Calculated properties

gallium aluminum nitride Ga2Al3N5 (I4/mmm), at 4 GPa by PBEsol -> atomic volume 8.6 Å^3/atom
calcium cadmium bromide CaCdBr2 (R-3m) by r2SCAN -> ρ_calc 3.084 g/cc, mean nearest-neighbor separation 3.158 Å, a 4.183 Å, avg. NN distance at the Cd site (8 neighbors) 4.127 Å